DFT results

According to HSE06 on r²SCAN geometries, a Ga atom (bonded to 4 O at 1.79 to 1.90 Å) (the higher in coupling of 2 such) in low-density amorphous InGaZnO4 (5.24 g/cm³) (sample 3, generated by quenching, no defect introduced) (remark: such values missed their lab check; a learned potential made the glass) has a quadrupole interaction constant C_Q of the ⁷¹Ga nucleus of 15.7 MHz.